[B2GP-PLYP-D3(BJ)//ωB97X-D3(BJ)] gas-phase dissociative ionization e⁻ + AsMe2(OtBu) → AsMe(OtBu)⁺ + CH3 + 2 e⁻ (remark: not checked against measurements): thermochemical threshold energy at 0 K = 9.56 eV
[ωB97M-V//ωB97X-D3(BJ)] gas-phase ion-pair formation e⁻ + AsMe2(NEt2) → AsMe(NEt2)⁺ + CH3⁻ + e⁻ (remark: not checked against measurements): thermochemical threshold energy at 0 K = 8.74 eV
[ωB97M-V//ωB97X-D3(BJ)] gas-phase dissociative electron attachment e⁻ + Cu(Me-amd)2 → Cu(Me-amd)⁻ (rearranged) + Me-amd, Me-amd: N,N'-dimethylacetamidinato (remark: not checked against measurements): thermochemical threshold energy at 0 K = 1.99 eV
[r2SCAN-D4//ωB97X-D3(BJ)] gas-phase ion-pair formation e⁻ + P(NMe2)2 → P(NMe2)⁻ + NMe2⁺ (rearranged) + e⁻ (remark: not checked against measurements): thermochemical threshold energy at 0 K = 7.94 eV